Calculated properties

Calculations on Pd4Au3Ag2Sn3 in P-3m1, trigonal with MACE-MPA-0 (machine-learned potential) yield a V/N of 18.2 Å3/atom.
With PET-OMAD-S (machine-learned potential), we obtain for BaIn2 in P4/nmm, tetragonal (-1.5% uniaxial strain along [110]) a V/N of 32.9 Å3/atom.